r2SCAN+rVV10 run on AuPtSe2Y4 (space group P2/m, no. 10) finished: real part of the dielectric function at 633 nm = 0.28, imaginary part of the dielectric function at 633 nm = 6.5
r²SCAN run on W4Ni2C (space group Fd-3m) finished: real part of the dielectric function at 633 nm = 5.1, imaginary part of the dielectric function at 633 nm = 29
r²SCAN run on Ca2Cu3IrSn4 (space group P-4m2, no. 115) finished: real part of the dielectric function at 633 nm = -8.4, imaginary part of the dielectric function at 633 nm = 10
r²SCAN run on GaGeSc (space group Cmmm, no. 65) finished: real part of the dielectric function at 633 nm = -6.9, imaginary part of the dielectric function at 633 nm = 23
r²SCAN run on CuS4Sc5 (space group C2/m, no. 12) finished: real part of the dielectric function at 633 nm = -6.5, imaginary part of the dielectric function at 633 nm = 9.9
r²SCAN run on AgMg2N (space group Cmcm, no. 63) finished: real part of the dielectric function at 633 nm = 1.5, imaginary part of the dielectric function at 633 nm = 13
r²SCAN run on Ho6Cu16Al7 (space group Fm-3m) finished: real part of the dielectric function at 633 nm = -8.9, imaginary part of the dielectric function at 633 nm = 15
r²SCAN run on MnPd6Sn (space group P4/mmm, no. 123) finished: real part of the dielectric function at 633 nm = -2.8, imaginary part of the dielectric function at 633 nm = 26
r²SCAN run on Ca3RhSi3 (space group Cmcm, no. 63) finished: real part of the dielectric function at 633 nm = 4.5, imaginary part of the dielectric function at 633 nm = 18
r²SCAN run on NbTiZn2 (space group P4/mmm, no. 123) finished: real part of the dielectric function at 633 nm = 3.7, imaginary part of the dielectric function at 633 nm = 18
r²SCAN run on CsCl-type AlSc finished: real part of the dielectric function at 633 nm = -1.2, imaginary part of the dielectric function at 633 nm = 32
r²SCAN run on Ca2AgAu4Zn3 (space group P-4m2) finished: real part of the dielectric function at 633 nm = -15, imaginary part of the dielectric function at 633 nm = 8.3
r²SCAN run on Rh2TaSi (space group Cmcm) finished: real part of the dielectric function at 633 nm = 9.4, imaginary part of the dielectric function at 633 nm = 31
r²SCAN run on Hf2Au6In (space group C2/m) finished: real part of the dielectric function at 633 nm = 0.43, imaginary part of the dielectric function at 633 nm = 23
r²SCAN run on Cr3Si-type Nb3Rh finished: real part of the dielectric function at 633 nm = -5.1, imaginary part of the dielectric function at 633 nm = 36
r²SCAN run on TaPdCu (space group P-6m2) finished: real part of the dielectric function at 633 nm = 7.1, imaginary part of the dielectric function at 633 nm = 24